First-principles data

With r²SCAN+rVV10, we obtain for C15H15MnN5O4 (space group P-1) an average volume per atom of 9.4 A^3/atom. With r²SCAN+rVV10, we obtain for CrK2P2S7 (space group C2/m) an average volume per atom of 24.2 A^3/atom. Calculations on SrPdO3 (space group P63mc) with r2SCAN yield an average volume per atom of 13.9 A^3/atom. Calculations on Ni4TbAs2 (space group P42/mnm) with r2SCAN yield an average volume per atom of 13.9 A^3/atom. Calculations on Ga3Na4Si3O12Cl (space group P-43n) with r2SCAN yield an average volume per atom of 15.5 A^3/atom. Calculations on ThU4O10 (space group C2) with r²SCAN+U yield an average volume per atom of 13.9 A^3/atom. Calculations on UCe2K3Se6 (space group C2/m) with r²SCAN+rVV10 yield an average volume per atom of 30.9 A^3/atom. Calculations on CoPd5Se (space group P4/mmm) with r2SCAN yield an average volume per atom of 15.6 A^3/atom. Calculations on TaTi2BiO8 (space group C2/m) with r2SCAN yield an average volume per atom of 12.8 A^3/atom. Calculations on Sr3Se2O6I2 (space group C2) with r2SCAN yield an average volume per atom of 21.5 A^3/atom. With r²SCAN+rVV10, we obtain for Na2AgPaCl8 (space group P2/m) an average volume per atom of 27.4 A^3/atom. With r2SCAN, we obtain for CuZnS2O8 (space group C2/m) an average volume per atom of 11.1 A^3/atom. With r²SCAN+U, we obtain for MnBe2Cl6 (space group C2/c) an average volume per atom of 23.3 A^3/atom. With r2SCAN, we obtain for SrCuInS3 (space group Cmcm) an average volume per atom of 20.8 A^3/atom. Calculations on ZnNbTi6 (space group P4/mmm) with r2SCAN yield an average volume per atom of 17.0 A^3/atom. With r2SCAN, we obtain for InCuTeO6 (space group P42nm) an average volume per atom of 11.3 A^3/atom. With r2SCAN, we obtain for ScPd7Ga2 (space group I4/mmm) an average volume per atom of 16.1 A^3/atom. Calculations on Rh3CoLa2As4 (space group P-4m2) with r2SCAN yield an average volume per atom of 18.4 A^3/atom. With r²SCAN+rVV10, we obtain for Ce2SeS2 (space group Immm) an average volume per atom of 31.7 A^3/atom. With r²SCAN+rVV10, we obtain for AuInSe2 (space group P42/m) an average volume per atom of 30.2 A^3/atom. Calculations on Ru2YBa3O9 (space group P-3m1) with r2SCAN yield an average volume per atom of 14.0 A^3/atom. Calculations on RhPd14In (space group Amm2) with r2SCAN yield an average volume per atom of 15.2 A^3/atom. Calculations on AgYS2 (space group I41md) with r2SCAN yield an average volume per atom of 22.0 A^3/atom. With r²SCAN+U, we obtain for Fe3P6O20 (space group C2221) an average volume per atom of 14.2 A^3/atom.